Computed values

- HfO2(-111) (monoclinic, clean surface), one impact of a neutral 5 eV O atom, incident along the normal, on a line that passes 0.80 Å from O 1.2 Å below the top and 1.59 Å from Hf 1.2 Å below the top, slab at 0 K: r2SCAN molecular dynamics (remark: one trajectory, not a mean) maximum penetration depth of O below the topmost surface atom (negative if above it) 0.93 Å, distance of closest approach between the projectile and any Hf atom 1.69 Å, distance of closest approach between the projectile and any O atom 1.22 Å